Computed values

crystal, symmetry, system, functional, remark, result
"1T-SnS2 monolayer, free-standing, with one top-side S point vacancy and one Ir atom", -, -, rev-vdW-DF2 on r2SCAN+rVV10 geometries, "not checked against measurements; from below, a trap on the path costs more to leave", "ΔE‡ for downward passage through the sheet, relative to the landing site on the upper face 1.80 eV; through-layer migration barrier for an atom landing on the lower face, relative to its landing site 1.88 eV"
the reaction CH3CHO* → CH3CO* + H* on Mo(110), -, -, RPBE//rev-vdW-DF2, -, "E_TS − E_IS, with the adsorbed reactant as initial state 0.31 eV; transition-state energy referenced to the vapour-phase reactant -0.82 eV"
"TiI4 on the 2×1 Si(100) surface, each dimer half OH- and half H-terminated, with the OH ends all on one side of the row", -, "molecular adsorption, coverage 0.85 nm⁻²", HSE06-D3//r2SCAN+rVV10, not checked against measurements, "adsorption energy, negative when adsorption is favourable -1.13 eV"
HfSiO4, "I41/amd, No. 141", "O vacancy, net charge +2 e", DFT-r2SCAN, "such values missed their lab check, which had only other elements; the frozen core may make Hf's shifts 10 to 20% too large", Hf 4f E_B(defective) − E_B(pristine) in the initial-state picture for an atom 2.3 Å from the defect centre 0.84 eV; Hf 4f E_B(defective) − E_B(pristine) in the initial-state picture for an atom 2.4 Å from the defect centre 0.79 eV